Computed values

Compound & Space group & Theory & Result \\
\hline
tetragonal ScAgBi$_{2}$ & P4/mmm & r2SCAN & reflectance (450 nm) 52 %; reflectance (550 nm) 62 %; reflectance (633 nm) 64 %; reflectance (650 nm) 63 % \\
triclinic BaCaAs$_{2}$O$_{7}$ & P$\bar{1}$ & r2SCAN & computed band gap 4.56 eV \\
orthorhombic LiNpZrSe$_{4}$ & Imma & r²SCAN+rVV10 & plasma frequency 0.36 eV; rms Fermi velocity 1.52 ×10⁵ m/s; resistivity times mean free path 641 ×10⁻¹⁶ Ω m²; lowest plasma frequency 0.20 eV; highest plasma frequency 0.43 eV; resistivity times mean free path along best axis 425 ×10⁻¹⁶ Ω m² \\
orthorhombic LiCuPu$_{2}$O$_{8}$ & Cmmm & r²SCAN+U & volume 11.9 Å³/atom \\